DFT results

formula & symmetry & case & theory & remark & E_seg at the site nearest the fault plane, negative for binding [eV] & Δγ per 1% of sites (dilute random solution estimate) [mJ/m²] \\
\hline
hexagonal aluminum nitride & P63mc, no. 186 & Sb replacing N at the I_2 fault, (0001) plane,, charge 0 & r2SCAN & not checked against measurements & -0.426 & 1.0 \\